Computed values

Q: What does PBE0-D3(BJ)/SMD//B3LYP-D4 give for HO2⁻ cleavage of the Si–N bond in Si(NHSiH3)2(NH2)–NH2 (Si3N4 cluster model) in aqueous solution, without O–O bond scission (3 additional explicit H₂O, etchant at 1 mol L⁻¹, associative reaction path) (remark: this method missed its lab check; in ωB97M-V/SMD it lies below a neighboring minimum, so is no barrier from that side)?
A: The Gibbs free energy of TS3 (Si-N bond cleavage) relative to the separated reactants at 25 °C is 21.4 kJ mol⁻¹.

Task: estimate the HSE06 ΔSCF on r2SCAN+rVV10 geometries result for a C atom (in C3H9O3Si; bonded to 3 H and Si; one of 2 alike) of the adsorbed product of the step O-SiMe3* + O3 → O-SiMe2(CH2-OOOH)* (earlier: SiMe3(NMe2) binds at O-H and loses NMe2 as HNMe2) on α-cristobalite SiO2 (101) with silanol number αOH = 4.9 nm⁻² (single silanols) (coverage = 0.61/nm2) (remark: not checked against measurements; the product may have lower forms).
Answer: C 1s BE shift referenced to C attached to 3 H and one Si in TMSDMA vapor 0.03 eV